zinc-blende Si0.5Ge0.5, V(Ge)-V(Si) pair, an ordered alloy, charge -1, spin 1/2, about C1 symmetry, nucleus: Si with 4 Ge at 2.39 to 2.42 Å, 2.39 Å from the atom with the most spin by r²SCAN on HSE06 geometries (remark: the ground state is unsure; sensitive to the k-mesh) -> site spin magnetisation (Voronoi-cell integration) 0.039 electrons
wurtzite AlN, V(Al), charge -2, spin 1/2, about Cs symmetry, nucleus: Al with 4 N at 1.88 to 1.90 Å, 4.62 Å from the atom with the most spin, mean of 2 alike by PBEsol on HSE06 geometries -> site spin magnetisation (Voronoi-cell integration) 0.003 electrons
beta-Si3N4, C(N)-C(N) pair, charge -1, spin 1/2, on the N site with 3 Si at a mean 1.73 Å and the N site with 3 Si at a mean 1.73 Å, about C3h symmetry, nucleus: Si with 3 N at 1.74 to 1.76 Å and 1 C at 1.78 Å, 1.78 Å from the atom with the most spin, mean of 6 alike by PBEsol on HSE06 geometries (remark: this charge is never the stable one) -> site spin magnetisation (Voronoi-cell integration) 0.017 electrons
4H-SiC (P63mc, hexagonal), Ni(i), 4H polytype, charge +1, spin 1/2, about Cs symmetry, nucleus: Si with 4 C at 1.85 to 1.89 Å, 3.74 Å from the atom with the most spin by HSE06 -> site spin magnetisation (Voronoi-cell integration) 0.004 electrons, l = 0 projected spin population in the atom's PAW sphere -0.001 electrons, integrated p spin density inside the atomic PAW sphere -0.003 electrons, Nd↑ − Nd↓ in the atom's PAW sphere 0.004 electrons
low quartz (SiO2), Cu(i), charge +2, spin 1/2, about C1 symmetry, nucleus: Si with 4 O at 1.57 to 1.69 Å, 2.76 Å from the atom with the most spin, the higher in isotropic coupling's size of 2 such by r²SCAN on HSE06 geometries -> site spin magnetisation (Voronoi-cell integration) -0.001 electrons
c-Si, Ga(Si)-Fe(i) pair, charge 0, spin 3/2, about C3v symmetry, nucleus: Fe with 9 Si at 2.44 to 2.80 Å and 1 Ga at 2.49 Å, part of the defect and with the most spin by PBEsol on HSE06 geometries -> site spin magnetisation (Voronoi-cell integration) 2.224 electrons
monoclinic HfO2, Ti(Hf)-V(O) pair, charge -1, spin 1/2, on the O site with 3 Hf at a mean 2.08 Å, about C1 symmetry, nucleus: Hf with 6 O at 2.03 to 2.28 Å, 3.79 Å from the atom with the most spin by r²SCAN on HSE06 geometries -> site spin magnetisation (Voronoi-cell integration) -0.100 electrons
monoclinic ZrO2 (P21/c), Fe on Zr's site, charge -1, spin 5/2, about C1 symmetry, nucleus: Fe with 6 O at 1.96 to 2.34 Å, part of the defect and with the most spin by DD-PBE0 on HSE06 geometries -> site spin magnetisation (Voronoi-cell integration) 4.271 electrons